{"compound": "TiAlAs2", "space_group": "Pnma", "method": "r2SCAN+rVV10", "crystal density [g/cm^3]": 4.87, "energy above the lowest-energy combination of other phases [meV/atom]": 328, "cohesion energy [eV atom⁻¹]": 4.21, "density of states at the Fermi level [per eV per atom]": 0.31}